DFT results

Q: What does PET-OMAD-S (machine-learned potential) give for the Au-Zn compound AuZn3 [Pm-3m, No. 221]?
A: The bulk modulus is 121 GPa.

In the lab, unstrained Y2O3 (Ia-3) shows a static permittivity of 15 (approximate value).
Q: What does DFT-PBE give for yttrium oxide [Pbcn, No. 60] (at the lattice parameters of In2O3)?
A: The static dielectric constant ε_0 is 17.3.

Q: What does DFT-PBE give for the Nb-Mo compound NbMo4 [I4/mmm, No. 139] (remark: doubtful)?
A: The D(E) averaged from about 0.2 eV below to about 0.2 eV above E_F is 0.887 states/eV per atom.

Task: estimate the MACE-MPA-0 (machine-learned potential) result for Co4GeSi3 [R3] (+1.5% uniaxial strain along [0001]).
Answer: strain energy 2.346 meV per atom and uniaxial stress (tension positive) 4.446 GPa